Simulation summary

With rev-vdW-DF2//r2SCAN+rVV10, we obtain for F2 adsorbate on Si(111) with a complete Si–Cl termination layer (coverage 0.87 per nm², reacted: split into 2 × F (on Si), 1 F-F bond opened) (remark: not checked against measurements; other products may be lower) an energy of reactive adsorption from the gas phase, negative for exothermic adsorption of -5.89 eV.
Calculations on ClF3 adsorbed on bare monoclinic HfO2(001) (coverage 0.95 per nm², reacted: split into FCl (on O) and 2 × F (on Hf), 2 Cl-F bonds opened) with HSE06-D3//r2SCAN+rVV10 (remark: not checked against measurements; the surface is metastable, as it has a lower form) yield an energy of reactive adsorption from the gas phase, negative for exothermic adsorption of -5.40 eV.
With r2SCAN+rVV10, we obtain for β-Si3N4(0001) with 6.0 Cl and 6.0 NH per nm² and adsorbed OH (coverage 0.67 per nm², reacted: its O on 1 Si, Cl came loose from the slab, and in the surface 1 Si-Cl bond opened) (remark: not checked against measurements; other products may be lower) an energy of reactive adsorption from the gas phase, negative for exothermic adsorption of -1.49 eV.
With HSE06-D3//r2SCAN+rVV10, we obtain for SiMe3(NMe2) adsorbed on GaAs(110), with one OH on each top Ga and one H on each top As (coverage 0.74 per nm², reacted: SiC5H16N (with H from the surface, unbound)) (remark: not checked against measurements; the surface is metastable, as it has a lower form; other products may be lower) an energy of reactive adsorption from the gas phase, negative for exothermic adsorption of -1.52 eV.
With rev-vdW-DF2//r2SCAN+rVV10, we obtain for SiHCl3 adsorbed on Si0.5Ge0.5(100), with OH on each dimer's Si and H on its Ge, on alternate sides of the row (coverage 0.82 per nm², reacted: split into SiOHCl3 (with OH from the surface, unbound) and H (on Si), 1 Si-H bond opened) (remark: not checked against measurements; one random arrangement of the alloy; other products may be lower) an energy of reactive adsorption from the gas phase, negative for exothermic adsorption of -0.90 eV.
Calculations on SiHMe3 adsorbed on bare Ni(111) (coverage 1.20 per nm², reacted: split into SiC3H9 (on Ni) and H (on Ni), 1 Si-H bond opened) with rev-vdW-DF2 (remark: the same calculation in r2SCAN+rVV10 missed its lab check; other products may be lower) yield an energy of reactive adsorption from the gas phase, negative for exothermic adsorption of -1.49 eV.
Calculations on dicobalt hexacarbonyl tert-butylacetylene adsorbed on bare GaN(10-10) (coverage 0.55 per nm², reacted: 1 of its Co on 1 Ga, 2 of its C on 1 N, 3 of its O on 1 Ga, rearranged, and in the adsorbate 1 C-C and 1 Co-C bonds formed) with rev-vdW-DF2//r2SCAN+rVV10 (remark: not checked against measurements; other products may be lower) yield an energy of reactive adsorption from the gas phase, negative for exothermic adsorption of -4.03 eV.
With rev-vdW-DF2//r2SCAN+rVV10, we obtain for CF(ads) on bare monoclinic-phase ZrO2(-111) (coverage 0.75 per nm², reacted: split into C (on O and Zr) and F (on Zr), 1 C-F bond opened) (remark: not checked against measurements; other products may be lower) an energy of reactive adsorption from the gas phase, negative for exothermic adsorption of -3.85 eV.
With RPBE-D3//r2SCAN+rVV10, we obtain for EtSH adsorbed on bare tetragonal SrTiO3(001), SrO-ended (coverage 0.83 per nm², reacted: split into C2H5S (on Sr) and H (on O), 1 S-H bond opened) (remark: not checked against measurements; the real surface's reconstruction is left out; other products may be lower) an energy of reactive adsorption from the gas phase, negative for exothermic adsorption of -1.88 eV.
Calculations on CF2/hydroxylated MgO(111) with 13.1 bridging OH nm⁻² (coverage 1.09 per nm², reacted: split into CHOF (with OH from the surface, unbound) and F (on Mg), 1 C-F bond opened) with HSE06-D3//r2SCAN+rVV10 (remark: not checked against measurements; other products may be lower) yield an energy of reactive adsorption from the gas phase, negative for exothermic adsorption of -2.44 eV.
Calculations on the Cl2/AlN(10-10) adsorption system with a bare substrate (coverage 1.08 per nm², reacted: split into Cl (on Al) and Cl (on N), 1 Cl-Cl bond opened) with ωB97M-V//r2SCAN+rVV10 (remark: not checked against measurements; other products may be lower) yield an energy of reactive adsorption from the gas phase, negative for exothermic adsorption of -3.73 eV.
With rev-vdW-DF2, we obtain for hexafluoroacetylacetone (enol) adsorbed on bare TiN(111), ending in Ti (coverage 1.08 per nm², reacted: split into C5HOF6 (on Ti) and OH (on Ti), 1 C-O bond opened) (remark: the same calculation in r2SCAN+rVV10 missed its lab check; other products may be lower) an energy of reactive adsorption from the gas phase, negative for exothermic adsorption of -8.53 eV.
Calculations on SiMe3Cl adsorbed on amorphous Ta2O5 with 4.7 OH per nm² (coverage 0.79 per nm², reacted: split into SiC3H9 (on O) and Cl (unbound), 1 Si-Cl bond opened) with r2SCAN+rVV10 (remark: not checked against measurements; one small patch, and a learned potential made the glass; the surface is metastable, as it has a lower form; other products may be lower) yield an energy of reactive adsorption from the gas phase, negative for exothermic adsorption of -1.50 eV.
Calculations on HCOOH on the clean bixbyite In2O3(111) surface (coverage 0.56 per nm², reacted: split into CHO2 (on In) and H (on O), 1 O-H bond opened) with rev-vdW-DF2//r2SCAN+rVV10 (remark: other products may be lower) yield an energy of reactive adsorption from the gas phase, negative for exothermic adsorption of -2.26 eV.
Calculations on Hf(NEtMe)4 adsorbed on Ge(100)-(2×1), with one OH and one H on each dimer, and every OH on the same side of the row (coverage 0.39 per nm², reacted: HfC12H33N4 (with H from the surface, on O)) with ωB97M-V//r2SCAN+rVV10 (remark: not checked against measurements; other products may be lower) yield an energy of reactive adsorption from the gas phase, negative for exothermic adsorption of -2.64 eV.
Calculations on CO on alpha-cristobalite SiO2(101) bearing 4.9 surface NH2 groups per nm² (coverage 0.61 per nm², reacted: CH2NO (with NH2 from the surface, on Si)) with rev-vdW-DF2//r2SCAN+rVV10 (remark: not checked against measurements; the surface is metastable, as it has a lower form; other products may be lower) yield an energy of reactive adsorption from the gas phase, negative for exothermic adsorption of -0.56 eV.
Calculations on acetic acid adsorbed on fluorinated wurtzite ZnO(0001), with 5.6 bridging F per nm² (coverage 0.92 per nm², reacted: split into C2H3O2 (on Zn) and H (on F), 1 O-H bond opened) with HSE06-D3//r2SCAN+rVV10 (remark: not checked against measurements; the slab has an unscreened polarization field; other products may be lower) yield an energy of reactive adsorption from the gas phase, negative for exothermic adsorption of -1.82 eV.
With vdW-DF2, we obtain for Co2(CO)6(HC≡CtBu) adsorbed on the clean Ta(110) surface (coverage 0.81 per nm², reacted: split into Co2C12H9O6 (on Ta) and H (on Ta), 1 C-H bond opened) (remark: the same calculation in r2SCAN+rVV10 missed its lab check; other products may be lower) an energy of reactive adsorption from the gas phase, negative for exothermic adsorption of -7.66 eV.